Computed values

Task: estimate the PBE0-D3(BJ)//ωB97X-D3(BJ) result for the RuH3Cl···AlH2Cl product complex formed by gas-phase ligand exchange between RuH2Cl2 and AlH3 (triplet) (remark: not checked against measurements).
Answer: 298 K enthalpy referenced to the isolated reactants -185.1 kJ/mol

Task: estimate the ωB97M-V//ωB97X-D3(BJ) result for the reactant-side complex (gas-phase oxidative addition, Pt(CH3)2 + SiHCl3 → PtH(SiCl3)(CH3)2) (singlet) (remark: not checked against measurements).
Answer: 298 K enthalpy referenced to the isolated reactants -73.5 kJ/mol